First-principles data

compound  case  functional  remark  result
low-cristobalite SiO2(101) carrying 4.9 single (Q³) SiOH groups per 100 Å²  reaction Ga-O-H* + AlMe3 → Ga-O-AlMe2* + CH4 (next cycle's ligand exchange; following O-H* + GaMe3 → O-GaMe2* + CH4 and then O-GaMe2* + H2O → O-GaMe(OH)* + CH4 and then O-GaMe(OH)* + H2O → O-Ga(OH)2* + CH4; the grafted Ga is bonded to one O and one OH of the surface), lateral cell size 1.63 nm²  r2SCAN+rVV10  the starting surface has a lower form  energy of the slab's highest occupied state with respect to vacuum prior to reaction -7.76 eV; slab LUMO energy relative to vacuum before the reaction step -1.70 eV; outward dipole change Δμ per cell (TS − initial surface) 0.10 e Å
β-Si3N4(0001) (NH2: 6.0/nm², NH: 6.0/nm²)  reaction N-H* + Ta(NtBu)(NMe2)3 → N-Ta(NtBu)(NMe2)2* + HNMe2 (first ligand exchange), lateral cell size 1.50 nm²  r2SCAN+rVV10  -  energy of the slab's highest occupied state with respect to vacuum prior to reaction -4.24 eV; slab LUMO energy relative to vacuum before the reaction step -0.54 eV; outward dipole change Δμ per cell (TS − initial surface) -0.14 e Å
I-terminated Si(100)-(2×1) (one I per dimer atom)  etch step (*Si)2(*SiI)SiI + HF(g) → (*Si)2SiIF + *SiHI (HF breaking the Si-Si dimer bond), 1.18 nm² slab model  r2SCAN+rVV10  includes the strain of a crowded layer; its k-points omit Γ, so the gap may be too wide  energy of the highest occupied state of the initial slab, referenced to vacuum -5.53 eV; lowest unoccupied level of the slab relative to the vacuum level before reaction -4.13 eV